Simulation summary

formula, system, method, remark, E_seg relative to a substitutional site in bulk CuAl2 (negative if bound) [eV]
Zn substituting for Al at the (211) twin boundary in θ-CuAl2, "solute swapped for an Al atom 0.7 Å from the plane of the boundary, one per 0.74 nm² of boundary area", r²SCAN, not checked against measurements, -0.23